crystal & case & method & remark & O 1s XPS binding energy shift (initial-state approximation) referenced to the mean of all O sites in the defect-free film [eV] & initial-state O 1s core-level shift (CLS) from the same atom's binding energy in the pristine structure [eV] \\
\hline
a-InGaZnO (In:Ga:Zn = 5:1:6) & O atom (neighbours Zn at 1.98 Å (which has 4 O), Zn at 2.00 Å (4 O), In at 2.04 Å (4 O); 3.4 Å from the defect) at interstitial H (charge -1; as H on metal; nearest metals Zn at 1.6 Å, In at 2.0 Å, Zn at 3.0 Å, Ga at 3.1 Å and Zn at 3.2 Å) & DFT-r2SCAN & not checked against measurements; a learned potential made the glass; usually not the lowest form at this charge; without the cell's charged background, about 0.2 eV higher per unit of positive charge; with the core hole its sign may differ & -0.19 & -0.66 \\
a-InGaZnO (In:Ga:Zn = 3:1:1) & O atom (bonded to 2 In and 2 Ga; 2.50 Å from the defect) at an O vacancy holding one H (charge -1; as H on metal; the missing O was bonded to 3 In and 1 Ga; nearest metals Ga at 1.4 Å, In at 2.0 Å, In at 2.5 Å, In at 3.6 Å and Ga at 3.9 Å) & DFT-r2SCAN & not checked against measurements; a learned potential made the glass; metals trap two of the electrons, and in HSE06 such forms are almost never as stable as charge +1; without the cell's charged background, about 0.2 eV higher per unit of positive charge; with the core hole its sign may differ & -0.13 & -0.24 \\
a-InGaZnO₄ (cooling rate 270 K/ps) & O atom (bonded to 1 Ga and 2 Zn; 3.28 Å from the defect) at an O vacancy holding one H (charge -1; as H on metal; the missing O was bonded to 1 In and 3 Zn; nearest metals In at 1.6 Å, In at 1.8 Å, Zn at 2.0 Å, Zn at 3.6 Å and In at 3.9 Å) & DFT-r2SCAN & not checked against measurements; a learned potential made the glass; metals trap two of the electrons, and in HSE06 such forms are almost never as stable as charge +1; includes a lasting rearrangement of the glass; without the cell's charged background, about 0.2 eV higher per unit of positive charge; with the core hole its sign may differ & -0.19 & -0.06 \\
a-InGaZnO (In:Ga:Zn = 3:1:2) & O atom (bonded to 2 Ga and 2 Zn; 2.98 Å from the defect) at an O vacancy holding two H (charge 0; as two H on metals; the missing O was bonded to 2 In and 1 Ga; nearest metals In at 1.8 Å, Ga at 2.1 Å, In at 2.4 Å, Ga at 3.1 Å and Zn at 3.4 Å) & DFT-r2SCAN & not checked against measurements; a learned potential made the glass; includes a lasting rearrangement of the glass; with the core hole its sign may differ & 0.44 & 0.02 \\
amorphous indium zinc oxide with an atomic In:Zn ratio of 1:3 & O atom (bonded to 2 In and 1 Zn; 3.93 Å from the defect) at an O vacancy (charge 0; the missing O was bonded to 1 In and 3 Zn; nearest metals Zn at 1.6 Å, Zn at 1.8 Å, In at 1.9 Å, Zn at 3.1 Å and Zn at 3.2 Å) & DFT-r2SCAN & not checked against measurements; a learned potential made the glass; it may ionize in a larger cell; with the core hole its sign may differ & -0.54 & -0.23 \\
amorphous In-Ga-Zn oxide (In:Ga:Zn = 1:3:2) & O atom (bonded to 3 Ga; 2.72 Å from the defect) at an O vacancy holding two H (charge 0; as two H on metals; the missing O was bonded to 2 Ga and 1 Zn; nearest metals Ga at 1.7 Å, Zn at 2.0 Å, Ga at 2.0 Å, Ga at 3.1 Å and In at 3.4 Å) & DFT-r2SCAN & not checked against measurements; a learned potential made the glass; with the core hole its sign may differ & 0.17 & -0.19 \\
a-InGaZnO (In:Ga:Zn = 2:1:2) & O atom (neighbours Zn at 1.90 Å (which has 4 O), In at 2.13 Å (6 O), In at 2.15 Å (5 O); 3.86 Å from the defect) at an O vacancy holding one H (charge -1; as H on metal; the missing O was bonded to 3 In and 1 Ga; nearest metals Ga at 1.6 Å, In at 2.2 Å, In at 2.4 Å, In at 2.5 Å and Ga at 3.4 Å) & DFT-r2SCAN & not checked against measurements; a learned potential made the glass; it may ionize in a larger cell; metals trap two of the electrons, and in HSE06 such forms are almost never as stable as charge +1; includes a lasting rearrangement of the glass; without the cell's charged background, about 0.2 eV higher per unit of positive charge; with the core hole its sign may differ & -0.55 & -0.92 \\
amorphous indium gallium oxide with an atomic In:Ga ratio of 1:5 & O atom (bonded to 1 In and 2 Ga; 3.17 Å from the defect) at interstitial H (charge -1; as a hydroxyl; nearest metals Ga at 2.6 Å, Ga at 2.6 Å, In at 2.8 Å, Ga at 3.1 Å and Ga at 3.1 Å) & DFT-r2SCAN & not checked against measurements; a learned potential made the glass; metals trap two of the electrons, and in HSE06 such forms are almost never as stable as charge +1; without the cell's charged background, about 0.2 eV higher per unit of positive charge; with the core hole its sign may differ & 0.08 & -0.49 \\